Task: estimate the the study of a defect (r2SCAN, against HSE06's band edges) result for Ni on Al's site in Na3Ca3AlP4 (P63mc).
Answer: defect's formation energy in mid-gap, under the growth that favours it 1.05 eV